First-principles data

Compound  Space group  Functional  Remark  Formation energy from the elements [eV per atom]
In2B2As3Sb  Cm, #8  OFR2  doubtful: it includes the strain energy of another functional's geometry  0.11
InSiTe2S  C2  rVV10  -  -0.34